- ordered ZnSe0.5S0.5 in P3m1, Se_{Zn} center, site 1b at 1/3 2/3 0.48: r2SCAN with HSE06 band edges (remark: further charges may be stable) (+1/+2) level relative to the valence band maximum 0.28 eV, (+1/+2) level's depth below the conduction band minimum 2.37 eV, (0/+1) level relative to the valence band maximum 0.76 eV, (0/+1) level's depth below the conduction band minimum 1.90 eV, (−2/0) level relative to the valence band maximum 1.72 eV, (−2/0) level's depth below the conduction band minimum 0.94 eV
- KLaS2 (potassium lanthanum sulfide) in R-3m, V_{S} center, in the growth that favours it most: r2SCAN+rVV10 with HSE06 band edges (remark: further charges may be stable) defect formation energy with EF halfway between the VBM and CBM -0.31 eV
- Heusler Co2MnSi, single tin impurity atom: r²SCAN (remark: it replaces Si) dissolution enthalpy under solute-saturated conditions 0.58 eV, misfit volume ΔV 9.1 Å³ per solute atom
- cubic scandia in Ia-3, Si_{Sc}–Si_{Sc}: HSE metastable (−2/−1) level relative to the valence band maximum 4.86 eV, metastable (−2/−1) level's depth below the conduction band minimum 0.84 eV